Computed values

PBEsol gives a neutral vacant Ru site (next to 2 Co, 4 Mo, 4 Rh and 2 Ru) in MoRuRhCo (Pm) (32-atom cell, from the pure elements) (remark: doubtful: the cells may be in different spin or electronic states, so their differences needn't come from the stated change) a defect formation energy of 2.59 eV.